When Tl knocked out of GaAs at +2% strain is calculated with PBEsol Born-Oppenheimer dynamics, the threshold displacement energy is 7.50 eV. When LiInGeO4 (P4122) is calculated with G0W0 from r2SCAN, the calculated Eg (G0W0) is 4.82 eV.